Simulation summary

Compound  Case  Theory  Remark  ¹⁷O quadrupole coupling C_Q (eQV_zz/h) [MHz]
amorphous InGaZnO4 of low density (5.24 g/cm³)  O atom (bonded to 2 In and 1 Ga at 1.86 to 2.16 Å), defect-free, quenched sample 7  r2SCAN with semicore states  such values missed their lab check; a learned potential made the glass  5.72